{"formula": "vacancy-ordered double perovskite Rb₂ZrCl₆(111) surface", "case": "film thickness 11.7 Å", "xc": "HSE06", "surface formation energy [J m-2]": 0.05}